Calculated properties

alpha-quartz SiO2 in P3221, Hf on Si's site next to a vacancy of O, net spin 0 μB at charge +2 and 1 μB at charge +1, in a metastable form at charge +2; DD-r²SCAN (remark: one charge is never the lowest (negative U); one vibration describes it poorly; such values missed their lab check); Huang–Rhys factor on the q = +2 potential energy surface, starting from the q = +1 structure 78; accepting-mode phonon energy ħΩ for charge state +2, along the +2/+1 configuration coordinate 50 meV; Huang–Rhys factor on the q = +1 potential energy surface, starting from the q = +2 structure 52; accepting-mode phonon energy ħΩ for charge state +1, along the +2/+1 configuration coordinate 27 meV; 0 K emission peak width (FWHM) for capture of a CBM electron by the +2 charge state 0.49 eV